formula, symmetry, case, method, remark, surface energy [J/m2]
GeSiO4, C2221, "(110) surface, 15.0 Å film", DFT-LDA, doubtful: it includes the strain energy of another functional's geometry, 0.99
ZrSnS4(1 1 0) surface, #74, 10.2 Å film, GGA-PBEsol, doubtful: it includes the strain energy of another functional's geometry, 0.39
MoGeSi, I4mm, "(110) surface, 11.6 Å film", GGA-PBE, -, 1.90
AlB2P3(11-20) surface, #156, 8.5 Å film, MS2, doubtful: it includes the strain energy of another functional's geometry, 0.96
chalcopyrite ZnSnP2, I-42d, "(110) surface, 6.0 Å film", MACE-MPA-0 (machine-learned potential), -, 0.67
ordered In0.4Al0.6P0.4As0.6(11-20) surface, #160, 6.1 Å film, PET-OMat-S (machine-learned potential), -, 0.64
Rh2O3(0001) surface, #167, 9.2 Å film, r²SCAN, doubtful: it includes the strain energy of another functional's geometry, 1.58
SrAuSi3(1 0 0) surface, #107, 4.4 Å film, r²SCAN, -, 0.78